Calculated properties

DFT-r2SCAN run on La5NO2Se2S2 (space group C2/m) finished: directional harmonic mean hole mass ⟨1/mh*⟩⁻¹ = 2.143 m_e, formation energy referenced to the C2/m phases of La5NO2S4 and La5NO2Se4 = -3.498 meV atom⁻¹
DFT (LDA) run on trigonal Al1 Cu1 W1 (space group P3_112), (0001)-oriented surface, 4.2 Å slab finished: DOS near EF (about ±0.2 eV) = 0.994 states/eV per atom